Simulation summary

## Co3Zn2B2 [Cmmm], same cell size and shape as Co3Al2B2
DFT-PBEsol results
N(E) within ~0.2 eV of EF: 0.761 states/eV per atom
electron spin polarization in an energy window around EF: -26.76 %
shear modulus (VRH average): 74.57 GPa
Young's modulus (Voigt–Reuss–Hill average): 197.5 GPa
highest spin moment of any atom: 0.739 μ_B
ν (Hill average): 0.325

## Sc2Ru6B [Fm-3m]
WC results
N(E) within ~0.2 eV of EF: 1.377 states/eV per atom